BaHf4O12PbSr2 [I4/mmm] by DFT-PBE (remark: doubtful: the cell and its end members may not have kept one structure) => E_mix (ref. BaSrHf2O6 and PbSrHf2O6, both P4/mmm) -0.474 meV per atom